| Crystal | Space group | System | Functional | Remark | Griffith mode-I fracture toughness (lowest over the crack front's directions) [MPa m^0.5] | Griffith mode-I fracture toughness (highest over the crack front's directions) [MPa m^0.5] |
|---|---|---|---|---|---|---|
| Pt3Ti | Pm-3m | cleavage on the (111) plane, L12 structure | r²SCAN | this method missed its lab check; leaves out plastic flow and lattice trapping | 1.13 | 1.14 |